Simulation summary

formula & symmetry & system & theory & result \\
\hline
KIn2F7 & Immm & - & r2SCAN with spin–orbit coupling & r2SCAN+SOC band gap 4.81 eV \\
Ni$_{2}$CoZr$_{8}$ & I4/mmm & - & DFT-r2SCAN & plasma frequency 2.81 eV; √⟨v_F²⟩ 2.65 ×10⁵ m/s; ρ·λ 18.5 ×10⁻¹⁶ Ω m²; plasma frequency along the direction where it is lowest 2.79 eV; largest principal value of ω$_{p}$ 2.86 eV; product of bulk resistivity and mean free path (ρ$_{0λ}$) along the optimal axis 18.2 ×10⁻¹⁶ Ω m² \\
Sc$_{2}$SbSe & P4/mmm & - & DFT-r2SCAN & shear elastic modulus 47.4 GPa; elastic modulus 118 GPa; lateral contraction ratio ν 0.24; crystal density 5.23 g/cm³; B 76.9 GPa; elastic anisotropy index Aᵁ 0.87 \\
Al$_{3}$MgY$_{6}$ & P2$_{1}$/m & - & DFT-r2SCAN & stiffness matrix element C$_{11}$ 80.7 GPa; stiffness matrix element C$_{12}$ 37.9 GPa; stiffness matrix element C$_{13}$ 26.5 GPa; stiffness matrix element C$_{22}$ 93.3 GPa; stiffness matrix element C$_{23}$ 27.9 GPa; stiffness matrix element C$_{33}$ 104 GPa \\
IrSbTe & P2$_{1}$/c & 193Ir Mössbauer spectrum & DFT-r2SCAN & Ir isomer shift relative to Ir metal -0.49 mm/s \\
BaPdThSe3 & Cmcm & - & r2SCAN+rVV10 & volume per atom 26.6 Å^3/atom \\
ScTiCu4ZnGa & P4/mmm & - & DFT-r2SCAN & shear elastic modulus 51.8 GPa; elastic modulus 137 GPa; lateral contraction ratio ν 0.32; crystal density 7.28 g/cm³; B 131 GPa; elastic anisotropy index Aᵁ 2.0 \\
Pd2PtSb & P4/mmm & - & DFT-r2SCAN & Pd 4d PDOS per atom integrated over occupied states 9.3; centre of gravity of the occupied Pd 4d states with respect to the Fermi energy -3.21 eV; Pt 5d PDOS per atom integrated over occupied states 9.1; centre of gravity of the occupied Pt 5d states with respect to the Fermi energy -3.48 eV; Sb 5s PDOS per atom integrated over occupied states 1.6; centre of gravity of the occupied Sb 5s states with respect to the Fermi energy -10.34 eV \\
CdIrF6 & R-3 & - & DFT-r2SCAN & average iridium spin moment with its induced spin polarisation included 1 μB \\
TbFe2Si2 & I4/mmm & - & DFT-r2SCAN & shear elastic modulus 72.6 GPa; elastic modulus 184 GPa; lateral contraction ratio ν 0.27; crystal density 6.94 g/cm³; B 131 GPa; elastic anisotropy index Aᵁ 0.45 \\
In$_{5}$PtBa & P4/mmm & - & DFT-r2SCAN & imaginary part of the dielectric constant due to interband transitions at 3 eV 10; imaginary part of the dielectric constant due to interband transitions at 5 eV 5.1 \\
CdAgCsF$_{6}$ & Imma & - & r2SCAN shifted to the HSE06 gap & real part of the refractive index for E ∥ a at 589 nm 1.77; n (E ∥ b, λ = 589 nm) 1.49; refractive index along the c axis at 589 nm 1.78 \\
EuCl$_{2}$·2H$_{2}$O & C2/c & - & DFT-HSE06 & calculated direct band gap 3.49 eV \\
rubidium iron tetrafluoride (RbFeF$_{4}$) & P4/mmm & - & r2SCAN+U & electric field gradient V$_{zz}$ at Rb 1.72 ×10²¹ V/m²; Rb-site field-gradient asymmetry parameter 0.00; absolute value of eQV_zz/h at the rubidium nucleus 5.55 MHz; highest pure quadrupole resonance frequency of rubidium 2.77 MHz; electric field gradient V$_{zz}$ at Fe -6.33 ×10²¹ V/m²; Fe-site field-gradient asymmetry parameter 0.00 \\
AgCuCa$_{4}$N$_{2}$ & Amm2 & - & DFT-r2SCAN & plasma frequency 2.07 eV; √⟨v_F²⟩ 5.21 ×10⁵ m/s; ρ·λ 65.9 ×10⁻¹⁶ Ω m²; plasma frequency along the direction where it is lowest 0.39 eV; largest principal value of ω$_{p}$ 2.88 eV; product of bulk resistivity and mean free path (ρ$_{0λ}$) along the optimal axis 34.5 ×10⁻¹⁶ Ω m² \\
GaZn$_{2}$La$_{2}$ & C2/m & - & DFT-r2SCAN & shear elastic modulus 25.3 GPa; elastic modulus 65.5 GPa; lateral contraction ratio ν 0.29; crystal density 6.49 g/cm³; B 52.2 GPa; elastic anisotropy index Aᵁ 1.1 \\